Calculated properties

4H-silicon carbide (P6_3mc, hexagonal), pair made of vanadium replacing silicon and chlorine replacing carbon, 4H, q = -1, Cs symmetry
functional: PBEsol at r2SCAN's lattice
average distance between the defect Cl atom and 2 neighboring Si atoms: 2.297 Å